DFT results

According to r2SCAN+rVV10, a 6-atom Nb cluster on the bare, p(2×2)-reconstructed Ge(100) surface with buckled dimers (lowest flat-lying form) (remark: an atom lies within the surface; the flat form isn't level) has a shortest intracluster Nb–Nb distance of 2.25 Å, a closest contact with a surface Ge atom of 2.57 Å, a Bader net charge on the supported cluster (positive = electron-deficient) of 2.97 e, a sum of the Hirshfeld spin moments of the cluster atoms of 0.0 Bohr magnetons and a cluster–substrate binding energy excluding the relaxation of the detached cluster (positive = bound) of 16.15 eV.

According to r2SCAN+rVV10, a 3-atom niobium cluster supported on bare β-Si₃N₄(0001) (lowest flat-lying form) (remark: the surface is metastable, as it has a lower form) has a shortest intracluster Nb–Nb distance of 2.43 Å, a closest contact with a surface N atom of 1.95 Å, a Bader net charge on the supported cluster (positive = electron-deficient) of 3.27 e, a sum of the Hirshfeld spin moments of the cluster atoms of 1.6 Bohr magnetons and a cluster–substrate binding energy excluding the relaxation of the detached cluster (positive = bound) of 15.67 eV.